First-principles data

A substitutional Al impurity at the Zr site next to a substitutional Al impurity at the Zr site in monoclinic ZrO2 (space group P21/c) (charge -1, spin 1/2, about C1 symmetry, nucleus: Zr with 7 O at 2.09 to 2.25 Å, 3.42 Å from the atom with the most spin) was studied in DD-PBE0 on HSE06 geometries (remark: this charge is never the stable one), where its net spin on the atom (in its Voronoi cell) equals -0.003 electrons.
La diffusion by exchange with a vacancy in Mo (space group Im-3m) (on the Mo sublattice, in a pair with one Mo vacancy) was studied in RPBE on r2SCAN geometries (remark: not checked against measurements), where its migration barrier (in all three dimensions) equals 2.20 eV, its top of the highest hop in which the guest moves (above the lowest guest-vacancy pair) equals 2.20 eV and its solute-vacancy binding energy (positive if they attract) equals 1.40 eV.
Within HSE06 ΔSCF on r2SCAN+rVV10 geometries, a C atom (bonded to 3 H and C; C-C 1.48 Å) of intact adsorbed acetylacetone (enol) on AlN(0001) with 3/4 ML of F (1 ML = one per top-layer Al atom) (at a coverage of 1.00/nm²) (remark: its lab check passed, but had no case like this; the slab has an unscreened polarization field; the slab's own field lowers the top's lines by roughly 0.55 eV against the substrate's; a bond of the surface opens) is found to have a core-level C 1s binding energy (from the vacuum level of the adsorbate-free surface, calibrated to one measured line) of 291.30 eV.
Within HSE06, a substitutional S impurity at the C site next to N in an interstitial position in 4H-SiC (at the h site of C, total magnetic moment 0 μ_B for q = +1 and 1 μ_B for q = 0, metastable configuration for q = 0) (remark: one charge is never the lowest (negative U); such barriers missed their lab check, and real ones can be far lower) is found to have a classical capture barrier from the configuration-coordinate curves (hole capture at charge 0) of 2.25 eV.
A C atom (in C8H23HfN4; bonded to 3 H and N; C-N 1.45 Å; one of 2 alike) of the adsorbed product of the step O-Hf(NEtMe)3* + Me2NNH2 → O-Hf(NEtMe)2(NHNMe2)* + HNEtMe (earlier: Hf(NEtMe)4 binds at O-H and loses NEtMe as HNEtMe) on α-cristobalite SiO2(101) surface with 4.9 single silanol groups per nm² (at a coverage of 0.61/nm²) was studied in HSE06 ΔSCF on r2SCAN+rVV10 geometries (remark: not checked against measurements; the product may have lower forms), where its core-level C 1s binding-energy shift (relative to C bonded to 3 H and N in gaseous Me2NNH2, a mean over 2 such atoms) equals -0.72 eV.
a shorted capacitor of polar (Pca21) HfO2 (111) between Ru(0001) electrodes (6 cation planes thick, hcp Ru strained to fit the film, abrupt single-domain model, polarization counted from cubic fluorite, with 1 O added for each outermost cation at its top interface, at the top electrode) was studied in TASK on r2SCAN+rVV10 geometries (remark: the same calculation in r2SCAN+rVV10 missed its lab check; includes any change in the interface's bonding), where its change in the electron barrier on polarization switching (pointing away from the electrode minus toward it) equals -0.02 eV.
Within ωB97M-V//r2SCAN+rVV10, SiH2Cl2 on chlorinated α-Al2O3(0001) whose surface carries 5.1 terminal Cl and 5.1 bridging OH groups per square nanometre (adsorbed as the whole molecule, 0.73 per square nanometre) (remark: not checked against measurements) is found to have an adsorption energy (negative if bound) of -0.22 eV.
A substitutional Nb impurity at the Hf site next to a substitutional Si impurity at the Hf site in monoclinic HfO2 (N↑ − N↓ equivalent to 2 μB at q = -1 and 1 μB at q = -2, higher-lying local minimum at q = -2) was studied in HISS + one-dimensional multiphonon theory with HSE06 coupling (remark: such values missed their lab check badly, and real capture can be far faster), where its direct multiphonon capture cross-section at 300 K (electron capture at charge -1) equals 1.1e-17 cm².